First-principles data

Task: estimate the vdW-DF-cx result for KLuIrO4 [I4mm, #107].
Answer: atomic volume 13 Å^3/atom